Computed values

At the PBEsol level, KRuO3 (P21/c) (remark: doubtful: the cell isn't fully relaxed) shows a calculated band gap of 0.00 eV.
According to HSE06, the (110) surface plane of NbRu2RhAl2 (#99) (8.6 Å slab) has a calculated band gap of 0.00 eV.
According to HSE06, the (0001) surface plane of Cu2Ni3Ge2 (#166) (12.3 Å slab) has a calculated band gap of 0.00 eV.
According to PBEsol, La2Ni3Pd2Au2 (#42) has a calculated band gap of 0.00 eV.
At the HISS level, the (110) surface of Ag3CuAl3 (I4mm) (4.2 Å film) shows a calculated band gap of 0.00 eV.
At the HSE06 level, the (100) surface of Ta3W2Mo3 (Immm) (6.4 Å film) shows a calculated band gap of 0.00 eV.
At the vdW-DF2 level, Zn4O3S (#121) shows a calculated band gap of 0.92 eV.
According to HSE06, the (10-11) surface plane of Ag3Ga2 (#148) (12.0 Å slab) has a calculated band gap of 0.00 eV.